Calculated properties

When a titanium film strained to the in-plane lattice constant of bare, tantalum-terminated θ-TaN(0001) is calculated with PBEsol (remark: the same calculation in r2SCAN+rVV10 missed its lab check on wetting), the energy per atom to add ML 1, referenced to strain-free bulk metal (negative if wetting) is -0.36 eV, the layer-resolved formation energy per atom, ML 2, relative to unstrained bulk metal is 0.01 eV, the layer-resolved formation energy per atom, ML 3, relative to unstrained bulk metal is 0.07 eV, the first-monolayer wetting energy per unit area relative to the bulk metal (negative = wetting) is -0.77 J m⁻² and the cohesive energy per atom of the first monolayer on the substrate, including film–substrate bonding, vs. free atoms (positive = bound) is 6.18 eV.